First-principles data

Q: What does DFT-PBEsol give for VMo3Ru12 (space group Imm2)?
A: The longitudinal sound speed in the polycrystalline material is 6.832 km s⁻¹, the transverse sound velocity vt of the polycrystalline aggregate is 3.810 km s⁻¹ and the Debye temperature from elastic constants is 528.4 K.

Task: estimate the PET-OMat-S (machine-learned potential) result for rhombohedral V2CoNiSi2 (space group R-3m, no. 166) (remark: doubtful: it relaxed to a cell whose proportions differ from the given one's by over 8%).
Answer: heat of formation -0.1 eV per atom

Task: estimate the DFT-r2SCAN result for a (101)-oriented surface of tetragonal WNi3Zn2 (space group P4/mmm, no. 123) (10.3-Å-thick slab).
Answer: nearest-neighbor distance averaged over all atoms 2.469 Å, distance between the top and bottom atomic planes of the slab 9.478 Å and separation of the closest pair of atoms 2.429 Å

Q: What does DFT-HSE06 give for La2NiPdZn (space group Cm)?
A: The atomic volume is 22 Å^3/atom.

Task: estimate the vdW-DF-C09 result for the (110) surface of TiV2Ir (space group Ama2) (3.9 Å film).
Answer: density of states within about 0.2 eV of the Fermi energy 1.311 states/eV per atom

Q: What does DFT-PBEsol give for tetragonal Ag8Sb (space group I4/mmm, no. 139)?
A: The bulk modulus B is 110 GPa.

Q: What does DFT-PBEsol give for Co3Al4 (space group R-3m)?
A: The density of states within about 0.2 eV of the Fermi energy is 0.702 states/eV per atom.

Q: What does DFT-HSE06 give for rhombohedral Sn3Ge4 (space group R-3m, no. 166)?
A: The density of states within about 0.4 eV of the Fermi energy is 0.030 states/eV per atom.

Q: What does DFT-r2SCAN give for a neutral vacancy on the Mg sublattice (VMg) in trigonal CaMgIn (space group P31m, no. 157) (27-site supercell)?
A: The density of states within about 0.4 eV of the Fermi energy is 0.589 states/eV per atom.

Q: What does DFT-r2SCAN give for Te substituting for As in chalcopyrite ZnSiAs2 (space group I-42d) (12.5% Te)?
A: The unit cell dimension c is 11.26 Å, the ⟨dNN⟩ (dopant site, 4-fold coordination) is 2.638 Å and the atomic volume change ΔΩ/Ω0 is 3.996 %.

Task: estimate the DFT-HSE06 result for Mg2Pd8Zn (space group P4/mmm).
Answer: density of states within about 0.4 eV of the Fermi energy 0.522 states/eV per atom

Q: What does DFT-HSE06 give for the (11-20) surface of AgMnSe2 (space group R3m) (3.7 Å film) (remark: not the ground state; doubtful: it includes the strain energy of another functional's geometry)?
A: The specific surface energy is 0.2 J/m².

Task: estimate the DFT-r2SCAN result for a (101)-oriented surface of tetragonal Co5BSi2 (space group I4/mcm, no. 140) (9.6-Å-thick slab).
Answer: specific surface energy 2.1 J/m²

Task: estimate the DFT (LDA) result for Ti2ZnSn (space group P4/mmm).
Answer: density of states within about 0.4 eV of the Fermi energy 0.839 states/eV per atom

Q: What does DFT-PBEsol give for Ti replacing Sc (TiSc) in tetragonal ScHf4Zn5 (space group P4/mmm, no. 123) (substituted fraction x = 1/4)?
A: The ΔE_sub is 0.5 eV.

Task: estimate the r2SCAN+rVV10 result for a (110)-oriented surface of tetragonal Mg3Ir2Ag (space group P4/mmm, no. 123) (9.0-Å-thick slab).
Answer: density of states within about 0.2 eV of the Fermi energy 0.418 states/eV per atom

Task: estimate the PBEsol+D3(BJ) result for the neutral Hg self-interstitial (Hg_i) in orthorhombic Na2HgBr4 (space group Cmmm, no. 65) (28-site supercell).
Answer: theoretical largest energy gap near the Fermi level 1.317 eV and theoretical E_gap (HOMO-LUMO) 0.704 eV

Task: estimate the r2SCAN+rVV10 result for a (11-20)-oriented surface of rhombohedral NiCuAl2 (space group R3m, no. 160) (4.1-Å-thick slab).
Answer: specific surface energy 1.7 J/m²

Q: What does MACE-MPA-0 (machine-learned potential) give for ZrNbSb (space group Pnma)?
A: The heat of formation is -0.5 eV per atom.

Task: estimate the WC result for cubic ordered Mo3Sb0.5As0.5 (space group Pm-3, no. 200) (remark: doubtful: it includes the strain energy of another functional's geometry).
Answer: excess enthalpy over a mechanical mixture of Pm-3n Mo3As and Pm-3n Mo3Sb 22.49 meV atom⁻¹

Task: estimate the DFT-PBEsol result for a (11-20)-oriented surface of rhombohedral Ba2AuN (space group R-3m, no. 166) (6.0-Å-thick slab).
Answer: theoretical lowest direct band-gap energy E_dir 0.283 eV

Task: estimate the rVV10 result for a (001)-oriented surface of tetragonal Pd4Te (space group P-421c, no. 114) (14.4-Å-thick slab).
Answer: WF 5.0 eV

Q: What does SevenNet-l3i5 (machine-learned potential) give for Nb substituting for V in Hf2TiV2S10 (space group P-3m1) (1 in 6) (remark: doubtful: it includes the strain energy of another functional's geometry)?
A: The ΔE_sub is -0.7 eV.

Q: What does MS-B86bl give for a neutral Br vacancy in K2IrBr6 (space group Fm-3m) (36-atom cell)?
A: The density of states within about 0.4 eV of the Fermi energy is 0.722 states/eV per atom.